DFT results

formula  case  theory  remark  result
TiN(111), with a full layer of O in the places of the next N, and H on one O in three  Cl atom (bonded to Zr; accepting an H bond from O; one of 4 alike) of intact adsorbed ZrCl4, coverage 1.08 per nm²  PBEsol ΔSCF on r²SCAN+rVV10 geometries  not checked against measurements; an idealized termination  core-level Cl 2p3/2 binding-energy shift (relative to Cl bonded to Zr in gaseous ZrCl4, after adding the adsorbate-free surface's work function) -3.91 eV
bare Cu(111) slab  inhibitor layer of pyridine (bound by pyridine → C5H4N* + ½ H2), 1.48 nm² supercell  optB88-vdW//r²SCAN+rVV10  r2SCAN+rVV10 missed its lab check on layers' densities and losses; the full layer is unfavourable at 200 °C and 100 Pa  saturation coverage (until sites run out or further molecules gain over 0.5 eV less than the first) 4.7 molecules per nm²